Calculated properties

diffusion of oxygen along the Σ3 (112)[1-10] symmetrical tilt grain boundary in face-centered cubic iridium by PBEsol (remark: the same calculation in r2SCAN missed its lab check) => barrier to interstitial diffusion of O along [1-10] 1.07 eV, barrier to interstitial diffusion of O along [11-1] 1.89 eV
O diffusion along the Σ13 (320)[001] symmetric tilt grain boundary in fcc Cu by r²SCAN (remark: this method missed its lab check) => barrier to interstitial diffusion of O along [001] 0.54 eV, barrier to interstitial diffusion of O along [2-30] 1.45 eV
O diffusion along the coincidence interface of Rh(111) with TiN(001), 16:11 coincidence cell, rotation angle 4.3°, TiN strained by 2.4% and -0.8% by RPBE (remark: the same calculation in r2SCAN missed its lab check; an idealized interface) => barrier to interstitial diffusion of O along [-101] 1.44 eV, barrier to interstitial diffusion of O along [1-21] 1.44 eV